- monoclinic La4RhIn intermetallic (No. 15): PBEsol formation energy from the elements -0.42 eV per atom
- monoclinic Sn2SiTeSe2S (No. 8): RPA@r²SCAN formation energy from the elements -0.39 eV per atom
- tetragonal Na4InBr5 (sodium indium bromide) (No. 87): PBEsol formation energy from the elements -1.46 eV per atom
- Ru3Co4Rh (Pmm2): r2SCAN formation energy from the elements 0.12 eV per atom
- rhombohedral CaPtAl2 intermetallic (No. 160): PET-MAD-S 1.6 (machine-learned potential) formation energy from the elements -0.83 eV per atom
- orthorhombic NaAcPb2Se3S (No. 44): r2SCAN formation energy from the elements -1.35 eV per atom
- orthorhombic MnPdCo5Ni intermetallic (No. 38): PBEsol formation energy from the elements 0.09 eV per atom
- hexagonal NbCr6Ge6 (niobium chromium germanide) (No. 191): PBEsol formation energy from the elements -0.15 eV per atom
- trigonal CoNi4Cu3 intermetallic (No. 156): HSE06 (remark: doubtful) formation energy from the elements -0.04 eV per atom
- Ag2AuVS4 (I-42m): PBEsol formation energy from the elements -0.32 eV per atom
- monoclinic diphosphorus triselenide (No. 12): LDA (remark: doubtful: it includes the strain energy of another functional's geometry) formation energy from the elements 0.04 eV per atom
- trigonal Y3IrAg2 intermetallic (No. 164): r2SCAN formation energy from the elements -0.57 eV per atom
- monoclinic Nb2Sn3S10 (niobium tin sulfide) (No. 12): PET-MAD-S 1.6+D3(BJ) (machine-learned potential) formation energy from the elements -0.82 eV per atom
- tetragonal SrRh2Sn2 intermetallic (No. 139): MS-PBEl (remark: doubtful: it includes the strain energy of another functional's geometry) formation energy from the elements -0.65 eV per atom
- orthorhombic Zr3Hf2TiGe2P (No. 38): optB86b-vdW (remark: doubtful: it includes the strain energy of another functional's geometry) formation energy from the elements -0.91 eV per atom
- monoclinic Y3Sc2AlN6 (yttrium scandium aluminum nitride) (No. 12): PET-OMat-S (machine-learned potential) formation energy from the elements -1.62 eV per atom